Computed values

ωB97M-V/SMD//B3LYP-D4 predicts that the intermediate in the aqueous oxidation of the Ge-Si bond of GeH2(OH)-SiH3 (a cluster model of SiGe) by H2O2 with HF (3 further explicit waters, etchant at 1 mol/L, its parts already together, multistep oxidation; at this point: with the bond whole) has a WBI of the Ge–Si bond to the leaving group of 0.58, an IAO charge on the central Ge atom of 0.33 e and an IAO charge on the leaving Si of 0.83 e.